{"compound": "In (101) on top of TiO₂ (101) (rutile structure)", "method": "r2SCAN+rVV10", "interface spacing [angstrom]": 2.26}
{"compound": "NbPt₂/SiGe (110)", "method": "r2SCAN with HSE06 band edges", "remark": "this method failed its lab check", "barrier height ΦBn [eV]": 0.80, "barrier height ΦBp [eV]": 0.24}
{"compound": "junction between In₀.₈₁₂₅Ga₀.₁₈₇₅As₀.₃₁₂₅P₀.₆₈₇₅ and InP (substrate: InP(001))", "method": "HSE06 with spin–orbit coupling", "conduction band offset of InP with respect to In₀.₈₁₂₅Ga₀.₁₈₇₅As₀.₃₁₂₅P₀.₆₈₇₅ [eV]": 0.114, "valence band offset of In₀.₈₁₂₅Ga₀.₁₈₇₅As₀.₃₁₂₅P₀.₆₈₇₅ with respect to InP [eV]": 0.173, "calculated energy gap of In₀.₈₁₂₅Ga₀.₁₈₇₅As₀.₃₁₂₅P₀.₆₈₇₅ [eV]": 1.097, "calculated energy gap of InP [eV]": 1.384}
{"compound": "YIr2 on 4H-SiC(000-1)", "method": "r2SCAN", "γ_int [J/m^2]": 1.27}
{"compound": "TaN (100) [Fm3̄m]/InSb (100) [F4̄3m] interface", "method": "r2SCAN+rVV10", "d_min (film–substrate) [angstrom]": 2.92, "interfacial dipole [eV]": -1.09}
{"compound": "1L MoS₂/Ta (110) interface", "method": "r2SCAN+rVV10 with HSE06 band edges", "remark": "the sheet didn't stay whole; this method failed a lab check: a barrier's change between two contacts, against spectra", "barrier height ΦBn [eV]": 0.889, "barrier height ΦBp [eV]": 1.189}
{"compound": "ZrO₂ (001) [P4₂/nmc]/Sr₂TiO₄ (001) [I4/mmm] interface", "method": "r2SCAN+rVV10 with HSE06 band edges", "valence band offset of ZrO₂ with respect to Sr₂TiO₄ [eV]": -1.56, "conduction band offset of ZrO₂ with respect to Sr₂TiO₄ [eV]": 0.59}
{"compound": "MgCu₂/β-Ga₂O₃ (2̄01)", "method": "r2SCAN", "γ_int [J/m^2]": -2.32}
{"compound": "Ag (111) on top of Al-ended Ti₂AlN (0001) (211 MAX structure)", "method": "r2SCAN+rVV10", "separation work [J/m^2]": 2.40, "min(W_sep, 2γ_metal) [J/m^2]": 2.40, "angle of contact [deg]": 20, "interface spacing [angstrom]": 2.24}
{"compound": "P4/mmm MnIr(110) on I4/mcm Ba3TiS5(001)", "method": "r2SCAN+rVV10", "d_min (film–substrate) [angstrom]": 2.39, "interfacial dipole [eV]": 0.61}
{"compound": "largely disordered Hf3Ru on amorphous HfO2 with 4.5 O/nm² between them", "method": "r2SCAN", "remark": "a learned potential made the glass", "vacuum WF of the gate electrode with the dielectric removed [eV]": 3.813}
{"compound": "ScSi on Si(110), with segregated C", "method": "r2SCAN with HSE06 band edges", "remark": "this method failed its lab check", "barrier height ΦBn [eV]": 0.46, "barrier height ΦBp [eV]": 0.66}